Simulation summary

| crystal | space group | theory | largest principal value of Z*(Zr) [e] | greatest of the three principal refractive indices |
|---|---|---|---|---|
| ZrTi$_{2}$S$_{6}$ | C2/m | derived from perturbation theory for the dielectric response (r²SCAN) | 8.55 | 3.85 |